Calculated properties

| Formula | Symmetry | Case | Method | Atomic volume [Å³/atom] |
|---|---|---|---|---|
| PbAu2Cl8 | I422 | - | r2SCAN+rVV10 | 26.4 |
| GeB5O7F3 | Cc | - | r2SCAN | 10.5 |
| NaBa3SiSb | P21/m | - | r2SCAN+rVV10 | 36.5 |
| BaTi2P2O | P4/mmm | - | PBEsol | 18.2 |
| Nb4W5Sn | R-3m | no spin | r2SCAN | 17.1 |
| Rb2Na2BaP2 | R-3m | - | r2SCAN+rVV10 | 30.2 |
| Na2InSn | P4/mmm | - | r2SCAN+rVV10 | 25.2 |
| ordered Mg3.5Cd0.5Ta2O9 | P3 | - | r2SCAN+rVV10 | 10.9 |
| Mg3Al2Si6O18 | Cccm | - | r2SCAN | 13.2 |
| Sr2LaH7 | Immm | - | r2SCAN+rVV10 | 14.1 |
| Pt2H | P-6m2 | - | r2SCAN+rVV10 | 12.2 |
| Na4SbH | Cmc21 | - | r2SCAN | 23.0 |